When Ti10Sn3Bi3 (P-62m) is calculated with r2SCAN, the states at the Fermi level is 0.59 per eV per atom.

When Sc6As2P3Te (C2/m) is calculated with r2SCAN, the computed band gap with spin-orbit coupling is 0.00 eV.

When La4Co4Ga (C2/m) is calculated with r2SCAN, the states at the Fermi level per eV per atom of its element (La 5d) is 0.69, the states at the Fermi level per eV per atom of its element (La 4f) is 0.085, the states at the Fermi level per eV per atom of its element (Co 3d) is 0.51, the states at the Fermi level per eV per atom of its element (Ga 4s) is 0.035 and the states at the Fermi level per eV per atom of its element (Ga 4p) is 0.42.

When PrCoGe3 (I4mm) is calculated with r2SCAN, the plasma frequency is 3.52 eV, the rms Fermi velocity is 5.05 ×10⁵ m/s, the resistivity times mean free path is 21.2 ×10⁻¹⁶ Ω m², the lowest plasma frequency is 3.43 eV, the highest plasma frequency is 3.56 eV and the resistivity times mean free path along best axis is 19.6 ×10⁻¹⁶ Ω m².

We ran r2SCAN on Y3Ti3Rh9Si2 (P-62m) and found that its states at the Fermi level per eV per atom of its element (Y 4d) is 0.21, its states at the Fermi level per eV per atom of its element (Ti 3d) is 0.34, its states at the Fermi level per eV per atom of its element (Rh 4d) is 0.25 and its states at the Fermi level per eV per atom of its element (Si 3p) is 0.17.

We ran r2SCAN on Y3Sc (P-6m2) and found that its reflectance (450 nm) is 54 %, its reflectance (550 nm) is 55 %, its reflectance (633 nm) is 54 % and its reflectance (650 nm) is 53 %.

We ran r2SCAN on La2Mg4IrAu (Amm2) and found that its electrons per atom (filled shells, La 5d) is 2.7, its band centre from the Fermi level (filled shells, La 5d) is -1.92 eV, its electrons per atom (filled shells, La 4f) is 0.2, its band centre from the Fermi level (filled shells, La 4f) is -1.43 eV, its electrons per atom (filled shells, Ir 5d) is 8.5 and its band centre from the Fermi level (filled shells, Ir 5d) is -2.29 eV.

When Mg2PdGa3 (Pmm2) is calculated with r2SCAN (remark: metallic, and in good metals electrons carry most of the heat), the bulk over shear modulus is 3.01, the longitudinal sound speed is 4.13 km/s, the transverse sound speed is 1.98 km/s, the mean sound speed is 2.23 km/s, the Debye temperature is 256 K and the minimum lattice thermal conductivity is 0.67 W/(m K).

When CsNaZnCl4 (P2_1/m) is calculated with r2SCAN+rVV10 shifted to the HSE06 gap, the refractive index at 589 nm (along b) is 1.66, the refractive index at 589 nm (at 5° from a) is 1.67 and the refractive index at 589 nm (nearly perpendicular to the ab plane) is 1.68.

We ran r2SCAN on DyPt4In4 (P6_3/mmc) and found that its absorption of a small sphere in water (400 to 700 nm) is 21 μm²/μm³ and its absorption of a small sphere in water (700 to 1350 nm) is 5.7 μm²/μm³.

When CaCrO4·H2O (Pbca) is calculated with r2SCAN, the r2SCAN gap without the coupling is 3.17 eV.

We ran r2SCAN on Li2PuPd2P2 (R-3m) and found that its site moments (Pu) is 4.78 μB, its site moments (Pd) is -0.07 μB and its site moments (P) is -0.07 μB.